DFT results

Compound & System & Method & Remark & Result \\
\hline
amorphous Ga-Zn oxide (Ga:Zn = 1:1) & O atom (bonded to 1 Ga and 2 Zn at 1.81 to 1.98 Å) (the higher in coupling of 2 such), defect-free, quenched sample 5 & LAK on r²SCAN geometries & such values missed their lab check; a learned potential made the glass & ¹⁷O quadrupole coupling C_Q (eQV_zz/h) 4.87 MHz \\
amorphous In-Ga-Zn-O (In:Ga:Zn = 1:3:2) & O atom (bonded to 3 Ga; to 1 In and 2 Ga without the defect; 2.54 Å from the defect) at interstitial H (charge -1; as H on metal; nearest metals Ga at 1.8 Å, In at 1.9 Å, Ga at 3.1 Å, Ga at 3.3 Å and Ga at 3.3 Å) & HSE06 on r²SCAN geometries & such values missed their lab check; a learned potential made the glass; usually not the lowest form at this charge; includes a lasting rearrangement of the glass & ¹⁷O quadrupole coupling C_Q (eQV_zz/h) 3.76 MHz \\
a-InGaO (In:Ga = 3:1) & O atom (bonded to 3 In at 2.02 to 2.14 Å), no defects, quench #5 & r²SCAN with semicore states & such values missed their lab check; a learned potential made the glass & ¹⁷O quadrupole coupling C_Q (eQV_zz/h) 4.70 MHz \\
amorphous In-Zn oxide (In:Zn = 2:1) & O atom (bonded to 3 In and 1 Zn; 2.85 Å from the defect) at an O vacancy holding two H (charge +2; as one H on metal and a hydroxyl; the missing O was bonded to 2 In and 2 Zn; nearest metals Zn at 2.2 Å, In at 2.2 Å, Zn at 2.3 Å, In at 2.6 Å and In at 2.9 Å) & DFT-r2SCAN & such values missed their lab check; a learned potential made the glass; includes a lasting rearrangement of the glass & ¹⁷O quadrupole coupling C_Q (eQV_zz/h) -3.84 MHz; ηQ 0.66 \\
a-InGaO (In:Ga = 1:1) & O atom (bonded to 1 In and 2 Ga at 1.81 to 2.21 Å), no defects, quench #8 & LAK on r²SCAN geometries & such values missed their lab check; a learned potential made the glass & ¹⁷O quadrupole coupling C_Q (eQV_zz/h) 5.46 MHz \\
amorphous In-Ga-Zn-O (In:Ga:Zn = 2:3:1) & O atom (bonded to 2 Ga and 1 Zn; 3.76 Å from the defect) at interstitial H (charge -1; as a hydroxyl; nearest metals Zn at 2.3 Å, Zn at 2.4 Å, In at 2.6 Å, Ga at 2.6 Å and Ga at 2.7 Å) & HSE06 on r²SCAN geometries & such values missed their lab check; a learned potential made the glass; metals trap two of the electrons, and in HSE06 such forms are almost never as stable as charge +1; includes a lasting rearrangement of the glass; the sign means little, as η is near 1 & ¹⁷O quadrupole coupling C_Q (eQV_zz/h) 6.26 MHz \\
a-InGaO (In:Ga = 1:2) & O atom (bonded to 1 In and 2 Ga; 3.88 Å from the defect) at an O vacancy (charge +2; the missing O was bonded to 1 In and 2 Ga; nearest metals Ga at 1.8 Å, In at 2.1 Å, Ga at 2.6 Å, Ga at 3.2 Å and In at 3.3 Å) & HSE06 on r²SCAN geometries & such values missed their lab check; a learned potential made the glass; includes a lasting rearrangement of the glass & ¹⁷O quadrupole coupling C_Q (eQV_zz/h) 6.63 MHz \\
a-GaZnO (Ga:Zn = 5:1) & O atom (bonded to 3 Ga at 1.87 to 1.89 Å), no defects, quench #5 & LAK on r²SCAN geometries & such values missed their lab check; a learned potential made the glass & ¹⁷O quadrupole coupling C_Q (eQV_zz/h) 5.51 MHz \\
amorphous In-Ga-Zn-O (In:Ga:Zn = 2:1:2) & O atom (bonded to 2 In, 1 Ga and 1 Zn; 3.75 Å from the defect) at interstitial H (charge +1; as a hydroxyl; nearest metals Zn at 2.5 Å, In at 2.7 Å, Zn at 2.7 Å, In at 2.8 Å and In at 3.5 Å) & DFT-r2SCAN & such values missed their lab check; a learned potential made the glass; includes a lasting rearrangement of the glass & ¹⁷O quadrupole coupling C_Q (eQV_zz/h) 1.65 MHz; ηQ 0.26 \\
amorphous In-Ga-Zn-O (In:Ga:Zn = 4:2:3) & O atom (bonded to 1 In and 2 Ga; 2.84 Å from the defect) at an O vacancy holding one H (charge -1; as H on metal; the missing O was bonded to 1 In, 1 Ga and 2 Zn; nearest metals Ga at 1.7 Å, Zn at 1.9 Å, Zn at 1.9 Å, In at 2.6 Å and Ga at 3.2 Å) & DFT-r2SCAN & such values missed their lab check; a learned potential made the glass; metals trap two of the electrons, and in HSE06 such forms are almost never as stable as charge +1 & ¹⁷O quadrupole coupling C_Q (eQV_zz/h) 5.26 MHz; ηQ 0.43 \\
a-InGaO (In:Ga = 1:5) & O atom (neighbours Ga at 1.95 Å (which has 4 O), Ga at 1.98 Å (5 O), Ga at 2.01 Å (5 O), Ga at 2.27 Å (5 O); 3.87 Å from the defect) at an O vacancy (charge +2; the missing O was bonded to 1 In and 2 Ga; nearest metals Ga at 2.4 Å, Ga at 2.6 Å, In at 2.6 Å, In at 3.0 Å and Ga at 3.1 Å) & DFT-r2SCAN & such values missed their lab check; a learned potential made the glass; includes a lasting rearrangement of the glass & ¹⁷O quadrupole coupling C_Q (eQV_zz/h) 3.62 MHz; ηQ 0.43 \\
amorphous In-Ga-Zn-O (In:Ga:Zn = 10:1:1) & O atom (bonded to 3 In; 3.86 Å from the defect) at interstitial H (charge -1; as H on metal; nearest metals In at 1.9 Å, In at 2.1 Å, Ga at 2.3 Å, Ga at 2.6 Å and In at 2.8 Å) & DFT-r2SCAN & such values missed their lab check; a learned potential made the glass; usually not the lowest form at this charge & ¹⁷O quadrupole coupling C_Q (eQV_zz/h) 5.19 MHz; ηQ 0.49 \\
amorphous In-Ga-Zn-O (In:Ga:Zn = 1:1:2) & O atom (bonded to 4 Zn; 3.94 Å from the defect) at an O vacancy holding two H (charge +2; as one H on metal and a hydroxyl; the missing O was bonded to 2 In and 2 Zn; nearest metals Zn at 1.9 Å, In at 2.2 Å, In at 2.5 Å, Zn at 2.6 Å and Ga at 3.3 Å) & HSE06 on r²SCAN geometries & such values missed their lab check; a learned potential made the glass; the sign means little, as η is near 1 & ¹⁷O quadrupole coupling C_Q (eQV_zz/h) -1.99 MHz \\
a-InZnO (In:Zn = 5:1) & O atom (bonded to 4 In; 3.49 Å from the defect) at interstitial H (charge +1; as a hydroxyl; nearest metals Zn at 2.5 Å, Zn at 2.5 Å, In at 2.7 Å, In at 2.7 Å and In at 2.8 Å) & HSE06 on r²SCAN geometries & such values missed their lab check; a learned potential made the glass & ¹⁷O quadrupole coupling C_Q (eQV_zz/h) 2.25 MHz \\
amorphous form of InGaZnO₄ & O atom (bonded to 3 Ga; 2.99 Å from the defect) at an O vacancy with one H 4.2 Å away (charge -1; as H on metal; the missing O was bonded to 2 In, 1 Ga and 1 Zn; the metals nearest to the vacant site are In at 1.6 Å, In at 2.0 Å, Zn at 2.2 Å, Ga at 3.3 Å and Ga at 3.4 Å) & DFT-r2SCAN & such values missed their lab check; a learned potential made the glass; metals trap two of the electrons, and in HSE06 such forms are almost never as stable as charge +1 & ¹⁷O quadrupole coupling C_Q (eQV_zz/h) 5.78 MHz; ηQ 0.33 \\
a-InZnO (In:Zn = 1:1) & O atom (bonded to 3 In and 1 Zn; 3.58 Å from the defect) at an O vacancy with one H 2.3 Å away (charge -1; as H on metal; the missing O was bonded to 1 In and 3 Zn; the metals nearest to the vacant site are In at 1.5 Å, Zn at 1.7 Å, Zn at 1.9 Å, Zn at 2.4 Å and Zn at 3.4 Å) & DFT-r2SCAN & such values missed their lab check; a learned potential made the glass; it may ionize in a larger cell; metals trap two of the electrons, and in HSE06 such forms are almost never as stable as charge +1 & ¹⁷O quadrupole coupling C_Q (eQV_zz/h) 2.49 MHz; ηQ 0.08 \\
amorphous In-Ga-Zn-O (In:Ga:Zn = 2:1:3) & O atom (bonded to 2 Ga and 1 Zn; 3.88 Å from the defect) at interstitial H (charge -1; as H on metal; nearest metals Ga at 1.6 Å, In at 2.1 Å, In at 2.9 Å, Zn at 3.4 Å and Ga at 3.7 Å) & LAK on r²SCAN geometries & such values missed their lab check; a learned potential made the glass; usually not the lowest form at this charge; includes a lasting rearrangement of the glass & ¹⁷O quadrupole coupling C_Q (eQV_zz/h) 4.55 MHz \\
a-GaZnO (Ga:Zn = 2:1) & O atom (bonded to 2 Ga and 1 Zn; 3.22 Å from the defect) at interstitial H (charge -1; as a hydroxyl; nearest metals Ga at 2.5 Å, Zn at 2.5 Å, Ga at 2.5 Å, Ga at 2.7 Å and Ga at 2.8 Å) & DFT-r2SCAN & such values missed their lab check; a learned potential made the glass; metals trap two of the electrons & ¹⁷O quadrupole coupling C_Q (eQV_zz/h) 5.44 MHz; ηQ 0.10 \\
a-InZnO (In:Zn = 1:5) & O atom (bonded to 4 Zn; 3.79 Å from the defect) at interstitial H (charge +1; as a hydroxyl; nearest metals Zn at 2.3 Å, Zn at 2.4 Å, Zn at 2.8 Å, Zn at 2.8 Å and Zn at 2.8 Å) & DFT-r2SCAN & such values missed their lab check; a learned potential made the glass & ¹⁷O quadrupole coupling C_Q (eQV_zz/h) 1.92 MHz; ηQ 0.48 \\
amorphous In-Ga-Zn-O (In:Ga:Zn = 2:1:1) & O atom (bonded to 2 In and 1 Ga; 3.75 Å from the defect) at interstitial H (charge -1; as a hydroxyl; nearest metals Zn at 2.6 Å, Ga at 2.7 Å, In at 2.7 Å, In at 2.7 Å and Zn at 3.1 Å) & LAK on r²SCAN geometries & such values missed their lab check; a learned potential made the glass; it may ionize in a larger cell; metals trap two of the electrons, and in HSE06 such forms are almost never as stable as charge +1 & ¹⁷O quadrupole coupling C_Q (eQV_zz/h) 4.51 MHz \\
a-GaZnO (Ga:Zn = 1:2) & O atom (bonded to 2 Ga and 1 Zn; 3.69 Å from the defect) at an O vacancy holding one H (charge -1; as H on metal; the missing O was bonded to 4 Zn; nearest metals Zn at 1.8 Å, Zn at 1.8 Å, Zn at 2.0 Å, Zn at 2.2 Å and Ga at 3.1 Å) & HSE06 on r²SCAN geometries & such values missed their lab check; a learned potential made the glass; it may ionize in a larger cell; metals trap two of the electrons, and in HSE06 such forms are almost never as stable as charge +1 & ¹⁷O quadrupole coupling C_Q (eQV_zz/h) 5.30 MHz \\
a-InZnO (In:Zn = 1:2) & O atom (bonded to 2 In and 2 Zn; 2.75 Å from the defect) at an O vacancy (charge 0; the missing O was bonded to 3 In and 2 Zn; nearest metals Zn at 1.6 Å, In at 1.9 Å, In at 2.4 Å, Zn at 2.4 Å and In at 2.7 Å) & HSE06 on r²SCAN geometries & such values missed their lab check; a learned potential made the glass; includes a lasting rearrangement of the glass & ¹⁷O quadrupole coupling C_Q (eQV_zz/h) 1.68 MHz \\
amorphous In-Ga-Zn-O (In:Ga:Zn = 3:1:1) & O atom (bonded to 3 In and 1 Ga; 3.01 Å from the defect) at an O vacancy (charge +2; the missing O was bonded to 3 In and 1 Zn; nearest metals In at 2.2 Å, In at 2.4 Å, Zn at 2.7 Å, In at 2.7 Å and Zn at 2.9 Å) & LAK on r²SCAN geometries & such values missed their lab check; a learned potential made the glass & ¹⁷O quadrupole coupling C_Q (eQV_zz/h) 1.24 MHz \\
amorphous In-Ga-Zn oxide (In:Ga:Zn = 1:4:1) & O atom (bonded to 2 Ga and 1 Zn; 3.80 Å from the defect) at interstitial H (charge -1; as a hydroxyl; nearest metals Zn at 2.4 Å, Ga at 2.5 Å, In at 2.6 Å, Zn at 2.7 Å and Zn at 2.7 Å) & HSE06 on r²SCAN geometries & such values missed their lab check; a learned potential made the glass; it may ionize in a larger cell; metals trap two of the electrons, and in HSE06 such forms are almost never as stable as charge +1 & ¹⁷O quadrupole coupling C_Q (eQV_zz/h) 4.68 MHz \\
amorphous In-Ga-Zn-O (In:Ga:Zn = 3:1:2) & O atom (bonded to 3 In and 1 Ga; to 2 In and 1 Ga without the defect; 2.79 Å from the defect) at interstitial H (charge -1; as a hydroxyl; nearest metals Ga at 2.3 Å, Zn at 2.5 Å, In at 2.6 Å, In at 2.8 Å and Zn at 2.8 Å) & HSE06 on r²SCAN geometries & such values missed their lab check; a learned potential made the glass; it may ionize in a larger cell; metals trap two of the electrons, and in HSE06 such forms are almost never as stable as charge +1 & ¹⁷O quadrupole coupling C_Q (eQV_zz/h) -3.06 MHz \\
amorphous In-Ga-Zn-O (In:Ga:Zn = 3:2:1) & O atom (bonded to 1 In and 2 Ga; 2.35 Å from the defect) at an O vacancy holding one H (charge -1; as H on metal; the missing O was bonded to 1 In, 1 Ga and 2 Zn; nearest metals Ga at 1.8 Å, Zn at 2.1 Å, In at 2.4 Å, Zn at 2.7 Å and Ga at 3.2 Å) & DFT-r2SCAN & such values missed their lab check; a learned potential made the glass; it may ionize in a larger cell; metals trap two of the electrons, and in HSE06 such forms are almost never as stable as charge +1 & ¹⁷O quadrupole coupling C_Q (eQV_zz/h) -4.96 MHz; ηQ 0.84 \\
amorphous In-Ga-Zn oxide (In:Ga:Zn = 1:3:6) & O atom (bonded to 1 In, 1 Ga and 2 Zn at 1.96 to 2.13 Å), defect-free, quenched sample 5 & r²SCAN with semicore states & such values missed their lab check; a learned potential made the glass & ¹⁷O quadrupole coupling C_Q (eQV_zz/h) 2.19 MHz \\
amorphous In-Ga-Zn oxide (In:Ga:Zn = 4:1:1) & O atom (bonded to 2 In and 1 Ga at 1.86 to 2.17 Å), defect-free, quenched sample 7 & LAK on r²SCAN geometries & such values missed their lab check; a learned potential made the glass & ¹⁷O quadrupole coupling C_Q (eQV_zz/h) 5.24 MHz \\
amorphous In-Ga-Zn oxide (In:Ga:Zn = 5:1:3) & O atom (bonded to 2 In and 2 Zn; 3.70 Å from the defect) at interstitial H (charge +1; as a hydroxyl; nearest metals In at 2.6 Å, In at 2.6 Å, In at 2.7 Å, In at 2.7 Å and In at 2.8 Å) & DFT-r2SCAN & such values missed their lab check; a learned potential made the glass & ¹⁷O quadrupole coupling C_Q (eQV_zz/h) 3.02 MHz; ηQ 0.56 \\
amorphous In-Ga oxide (In:Ga = 2:1) & O atom (bonded to 3 In and 1 Ga; 3.58 Å from the defect) at an O vacancy (charge +2; the missing O was bonded to 1 In and 2 Ga; nearest metals Ga at 2.1 Å, Ga at 2.2 Å, In at 2.3 Å, Ga at 3.2 Å and In at 3.5 Å) & HSE06 on r²SCAN geometries & such values missed their lab check; a learned potential made the glass & ¹⁷O quadrupole coupling C_Q (eQV_zz/h) -3.47 MHz \\
amorphous form of Ga₂O₃ & O atom (bonded to 3 Ga; 2.42 Å from the defect) at an O vacancy (charge +2; the missing O was bonded to 3 Ga; nearest metals Ga at 2.1 Å, Ga at 2.1 Å, Ga at 2.2 Å, Ga at 3.1 Å and Ga at 3.1 Å) & HSE06 on r²SCAN geometries & such values missed their lab check; a learned potential made the glass; the sign means little, as η is near 1 & ¹⁷O quadrupole coupling C_Q (eQV_zz/h) 5.27 MHz \\